First-principles data

diffusion of the interstitial H along the Σ5 (310)[001] symmetric tilt grain boundary in CsCl-type NiAl by r2SCAN meta-GGA (remark: not checked against measurements) → segregation energy from the same defect in bulk NiAl (negative if bound) -0.80 eV